DFT results

r²SCAN predicts that CdSr₂As₂ (Cmc2₁) has a density of 5.01 g/cm³, an energy above competing phases of -77 meV/atom and a cohesive energy of 3.23 eV/atom. r²SCAN gives a (011̄8)-oriented ordered Hf₀.₇₅Zr₀.₂₅N surface (R3̄m) a work function of 2.1 eV. HSE predicts that SnInRh₃Se₂ (R3̄m) has a calculated least direct gap of 0.54 eV and a calculated band gap with spin-orbit coupling of 0.18 eV. PET-OMATPES, in a cluster expansion on structures that the potential relaxed and DFT didn't gives Al₂Ni₅Fe (Pbam) (pair: Al Fe) a disordering temperature by a learned potential's cluster expansion of 770 K, a share of antisites at 1000 K by a learned potential's cluster expansion of 34.7 % and an ordering energy by a learned potential's cluster expansion of 17 meV per atom.